DFT results

Compound, Case, Functional, Remark, Result
added carbon atom in amorphous W₃₆Si₁₄N₅₀, "in one cell, at the most stable site, with nearby atoms Si 1.83, W 2.09, W 2.15, W 2.31 Å away", r²SCAN, "a most stable site has a host atom moved to another place, and a lower one may have been missed; a learned potential made the glass", "ν_min of the three C modes (host fixed) 360 cm-1; second-highest of the three vibrational frequencies of C in the frozen host 507 cm-1; C vibrational frequency (frozen host, highest of three modes) 778 cm-1"
added carbon atom in amorphous W₂C, "in one cell, at the highest saddle of the easiest endless path, with nearby atoms W 1.92, W 1.92, W 2.07, W 2.13 Å away", r²SCAN, "a learned potential made the glass; no mode is imaginary here, as the unstable one also moves the host", "ν_min of the three C modes (host fixed) 48 cm-1; second-highest of the three vibrational frequencies of C in the frozen host 633 cm-1; C vibrational frequency (frozen host, highest of three modes) 977 cm-1"
added carbon atom in amorphous Ru₃₇Ta₃₇N₂₆, "in one cell, at the most stable site, with nearby atoms Ru 2.05, Ru 2.12, Ta 2.13, Ru 2.16, Ta 2.29, Ta 2.29 Å away", r²SCAN, a learned potential made the glass, "ν_min of the three C modes (host fixed) 411 cm-1; second-highest of the three vibrational frequencies of C in the frozen host 536 cm-1; C vibrational frequency (frozen host, highest of three modes) 719 cm-1"
subsurface C_i beneath Si/Ti-terminated TiSi(210), "axes b < c < a, 1.0 C atoms/nm², most stable site up to 2.15 Å deep", rev-vdW-DF2, a host atom moved far off its site, "C local vibrational mode (LVM) frequency, lowest of three, host frozen 304 cm-1; C vibrational frequency (second highest of three modes, frozen lattice) 325 cm-1; C vibrational frequency (highest of three modes, frozen lattice) 628 cm-1"